Simulation summary

first TS of the aqueous Ga(OH)2(H2O)-PH2 + H3PO4 reaction (Ga-P bond breaking, cluster model of GaP), 2 further explicit waters, etchant at 1 mol/L, a path on which the metal first binds the new group; at this point: Ga-O forms
functional: ωB97M-V/SMD//B3LYP-D4
Wiberg bond order between the central Ga and the leaving P: 0.99
net atomic charge of the gallium centre from intrinsic atomic orbitals: 1.08 e
charge of the departing P atom in the intrinsic atomic orbital basis: -0.17 e
Wiberg bond order of the Ga–O bond being formed: 0.11